crystal	space group	system	method	result
Fe6CoGe	R3m	(01-15) surface	r²SCAN	surface energy γ 2.24 J/m²
NiGaSi	F-43m	(110) surface, no spin	r²SCAN	workfunction 4.84 eV